DFT results

We ran HSE06 hybrid DFT on MgCd2HgSe4 in I-42m (-1.2% biaxial strain in the (001) plane) and found that its calculated smallest direct gap is 1.557 eV, its energy relative to the unstrained cell is 1.195 meV/atom and its mean in-plane stress, positive in tension is -0.567 GPa.
When MgCuZn in I4mm is calculated with r2SCAN meta-GGA, the calculated band gap is 0.00 eV.
We ran HSE06+D3 on Cu2TeBr6 in R-3 ([1-100] axis strained uniaxially by -1.2%) and found that its calculated band gap is 2.49 eV.
When MgZn2O3 in Immm is calculated with rigid-ion Morse (force field), the energy relative to the P-3m1 structure is 0.25 meV/atom.
We ran GGA-PBEsol on NaAuSe2 in C2/m and found that its density is 6.078 g/cm³, its mean distance to the nearest neighbour is 2.616 Å, its lattice constant a is 9.525 Å, its lattice constant b is 3.781 Å, its lattice constant c is 6.894 Å and its β of the conventional cell is 123.7 °.
When CsAgSeF6 in P312 is calculated with GGA-PBEsol (remark: without LO-TO splitting), the top optical phonon is 507 cm⁻¹.
When ordered GaTe0.5Se0.5 in R-3m (+3% [11-20]/[1-100] shear strain) is calculated with r2SCAN meta-GGA (remark: doubtful: the differences between the cells may be largely numerical noise or rounding), the Drude plasma energy (mean over directions) is 7.219 eV and the resistivity times mean free path, ρλ (mean over directions) is 10.44 10⁻¹⁶ Ω m².
We ran r2SCAN meta-GGA on Cs2NaIrO6 in Fm-3m (remark: doubtful) and found that its hole mass (harmonic mean over directions) is 4.870 m_e.